Calculated properties

Calculations on NiK2O2 in I4/mmm, #139 with r2SCAN yield a density of 2.86 g/cm³, an energy above competing phases of -30 meV/atom and a cohesive energy of 3.74 eV/atom. Calculations on PtNiRb2F6 in I4/mmm, #139 with r²SCAN+U yield a magnetic moment of 0.00 μB per atom. Calculations on TiHfMg2O6 in R3, #146 with an optimally tuned hybrid (PBE-based) yield a tuned share of exact exchange at short range of 28.3 % and a spread of the Wannier function that it's tuned on of 0.98 Å². With r²SCAN+U, we obtain for LiSbSiO4 in P2_1, #4 a density of 3.85 g/cm³ and an energy above competing phases of 54 meV/atom. Calculations on AlAg4Eu in P-6m2, #187 with r2SCAN yield a magnetic moment of 1.20 μB per atom. Calculations on Pb2BaIF5 in P4/nmm, #129 with r2SCAN yield a density of 7.02 g/cm³, an energy above competing phases of -36 meV/atom and a cohesive energy of 4.32 eV/atom. With r²SCAN+rVV10, we obtain for Cs2AsCl5 in Cmcm, #63 a formation energy of -1.67 eV per atom. With PBE, we obtain for VNF in P42/m a volume of 11.0 Å³ per atom. Calculations on ZnCu2Cl4 in I-4, #82 with HSE06 under pressure (with r²SCAN+rVV10's cells and pressures) yield a HSE06 gap's slope with the logarithm of the volume of -1.17 eV and a least direct HSE06 gap's slope with the logarithm of the volume of -1.17 eV. Calculations on CdBaS2 in Pnma, #62 (gap: G0W0, wavelength: 589, thickness: 500) with r²SCAN+rVV10 with independent particles and G0W0's gap, at 589 nm yield a refractive index at 589 nm, if that lies below the direct gap of 2.39 and a birefringence at 589 nm, if that lies below the direct gap of 0.018. Calculations on Fe3CoMg2O6 in C2/m, #12 with r²SCAN+U yield a volume of 9.9 Å³ per atom. Calculations on KHAs2O6 in P1, #1 with HSE06 yield a formation energy of -1.33 eV per atom.